Calculated properties

Within r2SCAN meta-GGA, cesium neodymium oxide (CsNdO2) (P63/mmc, hexagonal) is found to have a mean phonon frequency (Cs) of 79 cm-1, a mean phonon frequency (Nd) of 134 cm-1 and a mean phonon frequency (O) of 313 cm-1.
CuGa3As2Te2 (P-4m2, tetragonal) was studied in r²SCAN+rVV10, where its mean phonon frequency (Cu) equals 140 cm-1, its mean phonon frequency (Ga) equals 169 cm-1, its mean phonon frequency (As) equals 181 cm-1 and its mean phonon frequency (Te) equals 126 cm-1.
Within r²SCAN+rVV10, CaCl2·2H2O (Pbcn, orthorhombic) is found to have a mean phonon frequency (Ca) of 193 cm-1, a mean phonon frequency (O) of 362 cm-1, a mean phonon frequency (H) of 1622 cm-1 and a mean phonon frequency (Cl) of 145 cm-1.
spinel Hf3N4 was studied in r2SCAN meta-GGA, where its mean phonon frequency (Hf) equals 151 cm-1 and its mean phonon frequency (N) equals 512 cm-1.
Within r2SCAN meta-GGA, the Sr-In compound Sr11In7 (Fm-3m, cubic) is found to have a mean phonon frequency (Sr) of 81 cm-1 and a mean phonon frequency (In) of 79 cm-1.
Within r²SCAN+U, Mg6CoO8 (Fm-3m) is found to have a mean phonon frequency (Mg) of 347 cm-1, a mean phonon frequency (Co) of 362 cm-1 and a mean phonon frequency (O) of 467 cm-1.
Fe5B2P (I4/mcm) was studied in r2SCAN meta-GGA, where its mean phonon frequency (Fe) equals 225 cm-1, its mean phonon frequency (B) equals 544 cm-1 and its mean phonon frequency (P) equals 316 cm-1.
YNi2SbO6 (R3, rhombohedral) was studied in r²SCAN+U, where its mean phonon frequency (Y) equals 187 cm-1, its mean phonon frequency (Ni) equals 219 cm-1, its mean phonon frequency (Sb) equals 240 cm-1 and its mean phonon frequency (O) equals 449 cm-1.
rock-salt LaSb was studied in r²SCAN+rVV10, where its mean phonon frequency equals 104 cm-1, its Debye temperature of the mean phonon frequency equals 200 K, its widest phonon gap equals 0 cm-1, its zero point energy equals 19.4 meV/atom and its isochoric specific heat at 298 K equals 0.187 J/(g K). In the lab, it shows a Debye temperature of 211 K.
Sr4MnF10 (I4/m) was studied in r²SCAN+U, where its mean phonon frequency (Sr) equals 153 cm-1, its mean phonon frequency (Mn) equals 145 cm-1 and its mean phonon frequency (F) equals 250 cm-1.
Within r²SCAN+U, zinc vanadium oxide (ZnVO3) (Cmcm, orthorhombic) is found to have a mean phonon frequency (Zn) of 185 cm-1, a mean phonon frequency (V) of 378 cm-1 and a mean phonon frequency (O) of 434 cm-1.
Within r2SCAN meta-GGA, La7Pd3 (P63mc) is found to have a mean phonon frequency (La) of 74 cm-1 and a mean phonon frequency (Pd) of 79 cm-1.
strontium scandium aluminum oxide (Sr2ScAlO5) (Cmc21, orthorhombic) was studied in r2SCAN meta-GGA, where its mean phonon frequency (Sr) equals 147 cm-1, its mean phonon frequency (Sc) equals 295 cm-1, its mean phonon frequency (Al) equals 454 cm-1 and its mean phonon frequency (O) equals 414 cm-1.
calcium manganese titanium oxide (Ca2MnTiO6) (P21/c, monoclinic) was studied in r²SCAN+U, where its mean phonon frequency (Ca) equals 211 cm-1, its mean phonon frequency (Mn) equals 341 cm-1, its mean phonon frequency (Ti) equals 307 cm-1 and its mean phonon frequency (O) equals 426 cm-1.
scandium gallium molybdenum oxide (ScGa2MoO6) (C2/c, monoclinic) was studied in r²SCAN+U, where its mean phonon frequency (Sc) equals 284 cm-1, its mean phonon frequency (Ga) equals 251 cm-1, its mean phonon frequency (Mo) equals 224 cm-1 and its mean phonon frequency (O) equals 467 cm-1.
PbSe2O5 (P21/c, monoclinic) was studied in r2SCAN meta-GGA, where its mean phonon frequency (Pb) equals 66 cm-1, its mean phonon frequency (Se) equals 242 cm-1 and its mean phonon frequency (O) equals 394 cm-1.
Within r²SCAN+U, calcium vanadium oxide (Ca2V3O8) (P63, hexagonal) is found to have a mean phonon frequency (Ca) of 235 cm-1, a mean phonon frequency (V) of 278 cm-1 and a mean phonon frequency (O) of 431 cm-1.
calcium niobium molybdenum oxide (Ca2NbMoO6) (P21/c, monoclinic) was studied in r²SCAN+U, where its mean phonon frequency (Ca) equals 205 cm-1, its mean phonon frequency (Nb) equals 256 cm-1, its mean phonon frequency (Mo) equals 235 cm-1 and its mean phonon frequency (O) equals 415 cm-1.
Within r²SCAN+U, inverse spinel CuCo2O4 (Imma, orthorhombic) is found to have a mean phonon frequency (Cu) of 265 cm-1, a mean phonon frequency (Co) of 283 cm-1 and a mean phonon frequency (O) of 489 cm-1.
Cr2TiO5 (Cmcm) was studied in r²SCAN+U, where its mean phonon frequency (Cr) equals 320 cm-1, its mean phonon frequency (Ti) equals 323 cm-1 and its mean phonon frequency (O) equals 473 cm-1.
cesium cobalt fluoride (CsCoF3) (C2/m, monoclinic) was studied in r²SCAN+U, where its mean phonon frequency (Cs) equals 70 cm-1, its mean phonon frequency (Co) equals 214 cm-1 and its mean phonon frequency (F) equals 251 cm-1.
Within r²SCAN+rVV10, strontium manganese arsenide (Sr3MnAs3) (Pnma, orthorhombic) is found to have a mean phonon frequency (Sr) of 110 cm-1, a mean phonon frequency (Mn) of 168 cm-1 and a mean phonon frequency (As) of 129 cm-1.
praseodymium platinum boride (PrPt3B) (P4mm, tetragonal) was studied in r2SCAN meta-GGA, where its mean phonon frequency (Pr) equals 116 cm-1, its mean phonon frequency (Pt) equals 111 cm-1 and its mean phonon frequency (B) equals 447 cm-1.
Within r2SCAN meta-GGA, strontium osmium phosphide (SrOs2P2) (I4/mmm, tetragonal) is found to have a mean phonon frequency (Sr) of 101 cm-1, a mean phonon frequency (Os) of 139 cm-1 and a mean phonon frequency (P) of 343 cm-1.